Computed values

Br-modified Al(110) (6.7 Br nm⁻² added to the bare surface), recoil ejection of Al from the surface, kick along the outward normal to the Al atom, which has 7 Al-Al and 2 Al-Br bonds to the surface and lies 2.24 Å below the highest atom, 0.90 nm² cell at 0 K, one trajectory after a recoil of 9.541 eV, the departing fragment being the kicked atoms with any ligands that hung on them, less any that have broken away; r2SCAN molecular dynamics; out-of-plane kinetic energy of the departing fragment at 6.6 fs: 8.82 eV; out-of-plane kinetic energy of the departing fragment at 13.85 fs: 5.91 eV; out-of-plane kinetic energy of the departing fragment at 21.97 fs: 2.39 eV; out-of-plane kinetic energy of the departing fragment at 44 fs: 0.20 eV; out-of-plane kinetic energy of the departing fragment at 149.56 fs: 0.03 eV; out-of-plane kinetic energy of the departing fragment at 211.89 fs: 0.30 eV
adsorbate-free Ir (111) facet, C atom (bonded to 3 H and O; one of 4 alike) of intact adsorbed Ti(OMe)4, coverage 0.98 per nm²; RPBE ΔSCF on r2SCAN+rVV10 geometries (remark: not checked against measurements); core-level C 1s binding-energy shift (relative to C bonded to 3 H and O in gaseous Ti(OMe)4, after adding the adsorbate-free surface's work function): -0.51 eV
non-defective Al-O bond near the Al<sub>2</sub>SiO<sub>5</sub>-on-GaN(0001) interface, 1.4 Å into the amorphous Al2SiO5 from interface 1, the Ga face, (0001), of GaN against Al2SiO5, total charge 0, reaction: among the atoms of Al-O + HF, a step that breaks O-H, O-Al, O-Al, Al-F, Al-O and Al-F and forms O-H, Al-O, Al-F and Al-O; HSE06 + transition-state theory with a kT/h prefactor (remark: one path at one site in one model; a more direct path may be much lower; an end point may not be fully relaxed; more than one step, with one saddle converged; not checked against measurements); lg(k<sub>f</sub>/s⁻¹), ZPE-corrected, at 125 °C: 0.8; lg(k<sub>f</sub>/s⁻¹), ZPE-corrected, at 400 °C: 6.0
tetragonal hafnium(IV) oxide, Ni<sub>Hf</sub>; HSE06; nearest-neighbour Ni–O distance, charge state -3: 1.94 Å; off-centre displacement of the Ni atom at charge -3: 1.00 Å; nearest-neighbour Ni–O distance, charge state -4: 1.84 Å; off-centre displacement of the Ni atom at charge -4: 1.28 Å
adsorbate-free GaN(10-10), ordered monolayer of C6H6O (R-OH → RO* + H*, R = phenyl, H* on a surface anion), 2.43 molecules per nm², 2 per cell; optB88-vdW on rev-vdW-DF2 geometries (remark: not checked against measurements); grafting energy per molecule from the vapour onto the ungrafted surface (favourable when negative): -3.32 eV
a-In-Ga-O (cation ratio In:Ga = 1:1), In atom (with a share of the trapped electrons; neighbours O at 2.04, 2.17, 2.22 and 2.44 Å; nearest metal Ga at 2.79 Å; 1.78 Å from the defect) at an O vacancy with one H 4.3 Å away (charge -1; as H on metal; the missing O was bonded to 1 In and 2 Ga; the metals nearest to the vacant site are Ga at 1.6 Å, Ga at 1.7 Å, In at 1.8 Å, Ga at 2.7 Å and Ga at 4.2 Å); r2SCAN ΔSCF (remark: not checked against measurements; a learned potential made the glass; metals trap two of the electrons, and in HSE06 such forms are almost never as stable as charge +1; without the cell's charged background, about 0.2 eV higher per unit of positive charge); In 3d core-level binding energy shift relative to the In average in the defect-free film: -0.52 eV
reaction TiCpCl3* → TiCpCl2* + Cl* on Si/Ti-terminated C54-TiSi2(131) (axes a < b < c); harmonic transition-state theory on RPBE//rev-vdW-DF2 (remark: the barrier may be too low, as DFT didn't follow the whole path; it probably has a faster way to split); base-10 logarithm of the forward reaction rate constant in s⁻¹ at 200 °C: 12.1; base-10 logarithm of the forward reaction rate constant in s⁻¹ at 300 °C: 12.1; base-10 logarithm of the forward reaction rate constant in s⁻¹ at 400 °C: 12.1; log10 of the reverse reaction rate per site in s⁻¹ at unit coverages and 300 °C: -3.4; log10 of the reaction probability per incident gas molecule at 300 °C: 0.0
InGaZnO<sub>4</sub> (indium gallium zinc oxide) [P2/m], Li<sub>Zn</sub>–F<sub>i</sub> center, with its cations ordered, net spin 2 μB at charge 0 and 1 μB at charge -1; HISS (remark: the same atoms are lower as another defect); mass-weighted structural difference ΔQ = (Σ m<sub>i</sub> ΔR_i²)^½ between charge states 0 and -1: 3.79 amu^½ Å; maximum atomic displacement between charge states 0 and -1: 0.23 Å
aqueous-phase hydrolysis of the Si-Ge linkage by water in the Si(GeH<sub>3</sub>)(OH)<sub>2</sub>-GeH<sub>3</sub> cluster representing SiGe, 6 further explicit waters, in pure water, associative path; ωB97M-V/SMD//B3LYP-D4 (remark: this method missed its lab check); ΔG<sub>RC</sub> relative to isolated reactants (T = 25 °C): 11.8 kJ/mol; ΔG‡(TS1) vs. separated reactants (Si–O formation, 25 °C): 57.4 kJ/mol; free-energy difference at 25 °C (first intermediate, an adduct, minus separated reactants): 52.3 kJ/mol; G(TS2) − G(separated reactants) for Si–Ge bond breaking with H transfer at 25 °C: 73.7 kJ/mol; relative Gibbs energy ΔG of INT2 (bond cleaved, incoming group bound to the central atom, 25 °C, separated reactants as zero): 45.4 kJ/mol; G(product complex) − G(separated reactants) at 25 °C: -86.0 kJ/mol
antiparallel AbC BaaB stacking of a GaSe-prototype AlSe layer on a SnS<sub>2</sub> layer, sites lettered from the bottom, anions in capitals, strained to a common lattice; HSE06 on r2SCAN+rVV10 geometries (remark: not checked against measurements); energy of the top of the valence band measured from the vacuum level on the upper side, at 0.33 of the distance from Γ to K: -6.354 eV; contribution of layer 1 from the bottom to the valence band maximum: 6 %; contribution of layer 2 from the bottom to the valence band maximum: 94 %; vacuum-aligned CBM at M (top-side vacuum reference): -5.007 eV; fraction of the CBM state localized on layer 1 from the bottom: 99 %; fraction of the CBM state localized on layer 2 from the bottom: 1 %
diamond-cubic germanium, B<sub>Ge</sub>–O<sub>i</sub> center, at the measured lattice, charge -1, C1 but nearly Cs symmetry, local vibrational mode: the 3rd highest of 5, mainly a stretch of Ge-B; r2SCAN; harmonic vibrational wavenumber: 541 1/cm; harmonic vibrational frequency (64-site supercell, single k-point): 545 1/cm; ω<sub>harm</sub> (defect B: ¹¹B → ¹⁰B): 565 1/cm; harmonic wavenumber after ¹⁶O → ¹⁸O isotopic substitution of the defect's oxygen: 540 1/cm
a-InGaZnO (In:Ga:Zn = 3:1:1), O atom (neighbours Zn at 1.89 Å (which has 4 O), In at 2.03 Å (5 O), In at 2.12 Å (5 O)), defect-free, quenched sample 5, 1 eV broadening, energy scale calibrated to ZnO's measured peak; LAK with a full core hole on r2SCAN geometries (remark: not checked against measurements; a learned potential made the glass); O K-edge XAS peak cross-section (1st of 3 peaks): 0.86 Mb; peak absorption cross section at the oxygen K edge (2nd peak out of 3): 0.80 Mb; O K-edge XANES peak cross-section (peak 3 of 3): 0.56 Mb
SnO<sub>2</sub>(110) (rutile, clean surface), C atom (in C2H3O2; bonded to 3 H and C) of reacted acetic acid (split into C2H3O2 (on Sn) and H (on O)), coverage 0.78 per nm²; r2SCAN+rVV10 (remark: other products may be lower); d_C-H: 1.09 Å; C–C bond length: 1.49 Å; height above the topmost non-hydrogen atom of the adsorbate-free surface: 2.6 Å
cubic calcium difluoride, Ar hopping between interstitial positions, path: the lowest for long-range travel, charge 0; HSE06 (remark: not checked against measurements); migration energy ΔE<sub>m</sub>: 1.01 eV; pressure derivative of the migration barrier, dE_m/dP: 3.6 Å³; strain derivative of the migration barrier for biaxial strain in the (001) plane (tensile positive), minimum over orientations: -36 meV/%; strain derivative of the migration barrier for biaxial strain in the (001) plane (tensile positive), maximum over orientations: -24 meV/%; (∂E<sub>m</sub>/∂ε)_min over orientations, uniaxial stress along [110], tension positive: -60 meV/%; maximum strain derivative of the migration barrier over orientations, uniaxial stress along [110] (tensile strain positive): 48 meV/%
diffusion of the pair of substitutional S and a vacancy on Si sites along the (112)[1-10] symmetric tilt grain boundary in C11b MoSi2; r2SCAN (remark: not checked against measurements); segregation energy referenced to the identical defect in bulk MoSi<sub>2</sub> (negative values favor segregation): -2.12 eV
(2×1)-reconstructed Si(001) slab with the remaining surface sites capped by H atoms, reaction Br* + H* → HBr(g) (recombinative desorption) at facing atoms of two dimer rows (Si-Br and Si-H), 2.36 nm² cell; rev-vdW-DF2//r2SCAN+rVV10 (remark: r2SCAN+rVV10 missed its lab check on barriers; no saddle was found); reaction barrier: 3.26 eV
amorphous Si3N4 with 4.3 NH2 and 4.3 NH per nm², etch step (*N)3Si(NH2) + HF(g) + HF(g) → (*N)3SiF + HF(g) + NH3(g) (HF replacing NH2, with a second HF as the proton's relay), at a site where one Si atom starts bonded to N at 1.73, N at 1.73, N at 1.79, N at 1.79 Å, 1.16 nm² cell; r2SCAN+rVV10 (remark: this method missed its lab check on barriers; a higher saddle may lie on the way; its edge-sharing tetrahedra may be unusually reactive; one patch of a glass that a learned potential made; one site of one small amorphous model; the saddle covers only a later part of the step; the surface is metastable, as it has a lower form); E(TS) − E(adsorbed state): 0.78 eV; transition-state energy relative to the separated reactants: -1.12 eV; largest cumulative energy rise from any state to a later one on the reaction and desorption pathway: 0.95 eV
solid Ga2(C4H7O3)2(Me)4 (C4H7O3 has SMILES COC(=O)C(C)[O-]), molecular crystal, space group P21, 2 formula units per primitive cell; PBE0-D4//rev-vdW-DF2 (remark: the same calculation in rev-vdW-DF2 missed its lab check on differences between like compounds; melting and decomposition are ignored; this method overstates metal-organics' vapor pressures, on average over tenfold); log10 vapour pressure (Pa) at 25 °C: -0.1; log10 vapour pressure (Pa) at 50 °C: 1.3; log10 vapour pressure (Pa) at 100 °C: 3.6; log10 vapour pressure (Pa) at 150 °C: 5.3; T<sub>subl</sub> at p<sub>sat</sub> = 1 Torr: 339 K
diffusion of B through the fcc Cu lattice; r2SCAN (remark: this method missed its lab check); relative energy of substitutional B, referenced to the most stable B state there: 0.14 eV; E(B_i) − E(most stable B state there): 0.00 eV
atomic Cl on the Co/Si-terminated CoSi(100) surface, 1.3 Cl atoms/nm², most stable site; rev-vdW-DF2; ν<sub>min</sub>(Cl) (lowest of 3 modes, fixed host): 90 1/cm; ν<sub>mid</sub>(Cl) (middle of 3 modes, fixed host): 120 1/cm; frequency ν of the stiffest of the three localized Cl modes with the host held fixed: 247 1/cm
adsorbed TaCl<sub>5</sub> on clean AlN(10-10), coverage 1.08 per nm², reacted: split into TaCl4 (on Al and N) and Cl (on Al), 1 Ta-Cl bond opened; HSE06-D3//r2SCAN+rVV10 (remark: not checked against measurements; other products may be lower); ΔE<sub>ads</sub>, reactive, from the gas phase (exothermic < 0): -6.56 eV
restructured, hydroxylated h-La<sub>2</sub>O<sub>3</sub>(0001) surface bearing OH, after uptake of 3.3 HCl molecules per nm², 1.20 nm² cell; r2SCAN+rVV10 (remark: a rebuilt layer, which a real surface needn't reach); CBM of the slab's upper half vs. vacuum: -1.92 eV
the transition state of the gas-phase ligand exchange Ti(CH3)Cl3 + Al(C2H5)3 → Ti(C2H5)(CH3)Cl2 + Al(C2H5)2Cl, singlet path, step 1 of 2; ωB97X-D3(BJ); magnitude of the imaginary vibrational frequency: 59 1/cm; Hirshfeld charge of the first reactant fragment: 0.19 e
Ruddlesden-Popper Sr5Ti4O13 with 2 La for Sr and 2 Sc for Ti in 2 formula units, lowest arrangement found, stress-free, space group P-1, the ideal Ruddlesden-Popper cell's axes a ≤ b, single domain at 0 K and fixed strain; LDA (remark: the same calculation in r2SCAN+rVV10 missed its lab check); average total (electronic + ionic) dielectric constant: 72.6; static dielectric constant along a: 99.4; b-axis static dielectric constant: 88.3; ε<sub>c</sub>(0): 30.0
amorphous HfO2 on monolayer WSe2, O atom (bonded to 3 Hf at 1.99 to 2.18 Å; 3.2 Å from the defect's centre; 6.3 Å into the amorphous HfO2 from the other interface) at an O vacancy (charge +2; 6.4 Å into the amorphous HfO2 from the interface) in a stack; PBEsol ΔSCF on HSE06+D3(BJ) geometries (remark: atoms' shifts narrowly missed their lab check; one small model of the interface; includes a wider rearrangement of the stack; an unsure alignment; atoms move off their sites; the defect has rebonded away from its first site); O 1s binding energy shift relative to the average inside the defect-free amorphous HfO<sub>2</sub>: 0.47 eV; ΔE<sub>init</sub>(O 1s) relative to the mean binding energy inside defect-free a-HfO<sub>2</sub>: 0.42 eV; final-state contribution to the O 1s core-level shift relative to the mean line inside defect-free amorphous HfO<sub>2</sub>: 0.05 eV
In<sub>2</sub>O<sub>3</sub>(111) (bixbyite, hydroxylated, bridging OH: 3.4 nm⁻²), C atom (in C2H3O2; bonded to 2 O and C) of reacted acetic acid (split into C2H3O2 (on In) and H (on O)), coverage 0.56 per nm²; r2SCAN+rVV10 (remark: other products may be lower); length of the shortest carbon–oxygen bond: 1.25 Å; C-O bond length (max): 1.28 Å; C–C bond length: 1.51 Å; height above the topmost non-hydrogen atom of the adsorbate-free surface: 0.9 Å
ZrSiO4 [I41/amd], F on O's site next to a vacancy of O, charge 0, spin 1/2, about Cs symmetry, nucleus: F with 2 Zr at 2.09 to 2.28 Å and 1 Si at 2.33 Å, part of the defect, 2.33 Å from the atom with the most spin; HSE06 (remark: this charge is never the stable one); Voronoi spin population of the atom: 0.056 electrons; s-orbital spin population in the atom's PAW sphere: 0.004 electrons; integrated p spin density inside the atomic PAW sphere: 0.018 electrons
the aqueous cleavage of the Si-Ge bond of Si(GeH3)(OH)2-GeH3 (a cluster model of SiGe) by HF2⁻, 4 further explicit waters, etchant at 1 mol/L, associative path; ωB97M-V/SMD//B3LYP-D4 (remark: this method missed its lab check); G(product complex) − G(separated reactants) at 25 °C: -85.3 kJ/mol
F-43m GaSb with [Cd_Ga] = 1.1×10²¹ cm⁻³ (6.25% of Ga sites), periodic array of neutral dopants, at the undoped r2SCAN+rVV10 lattice, no spin-orbit coupling; r2SCAN (remark: not checked against measurements); ΔE<sub>VBM</sub> (doped minus undoped, host cores aligned): 0.148 eV; retained spectral weight at the valence band maximum (VBM): 95 %; Cd character of the VBM: 2.7 %; E<sub>C</sub>(doped) − E<sub>C</sub>(undoped) with the host cores aligned: 0.126 eV; CBM spectral weight: 90 %; percentage contribution of cadmium to the conduction band minimum (CBM): 0.8 %
theta-aluminum(III) oxide [C2/m], N<sub>O</sub>–Si<sub>Al</sub> center, in its lowest form at each charge; r2SCAN (remark: the supercell may bias an open shell's anisotropy; not checked against measurements); lowest eigenvalue of the elastic dipole tensor in charge state +1, with the Fermi level at the VBM (positive for lattice expansion): -4.4 eV; second-largest principal value of the elastic dipole tensor P<sub>ij</sub> at q = +1 with the Fermi level at the valence band edge (positive sign for expansion): 2.0 eV; largest principal value of the elastic dipole tensor in charge state +1 with the Fermi level at the VBM (positive for lattice expansion): 2.2 eV
Zr(NEtMe)4 adsorbed on a free monolayer of WS2, coverage 0.72 per nm², intact; r2SCAN+rVV10; minimum nonbonded H(ads)···S(surf) distance: 2.79 Å; largest change in Zr-N bond length on adsorption: 0.017 Å; largest change in C-H bond length on adsorption: 0.010 Å
amorphous In-Ga oxide (In:Ga = 2:1), Ga atom (bonded to 5 O; to 4 O without the defect; 2.58 Å from the defect) at an O vacancy holding one H (charge -1; as H on metal; the missing O was bonded to 2 In and 2 Ga; nearest metals In at 1.6 Å, In at 2.0 Å, Ga at 2.2 Å, Ga at 3.0 Å and Ga at 3.3 Å); r2SCAN (remark: not checked against measurements; a learned potential made the glass; it may ionize in a larger cell; metals trap two of the electrons, and in HSE06 such forms are almost never as stable as charge +1; includes a lasting rearrangement of the glass; without the cell's charged background, about 0.2 eV higher per unit of positive charge; with the core hole its sign may differ); initial-state Ga 1s core-level binding energy shift relative to the Ga average in the defect-free film: -0.15 eV; initial-state Ga 1s core-level binding energy shift relative to the same atom in the defect-free structure: -0.25 eV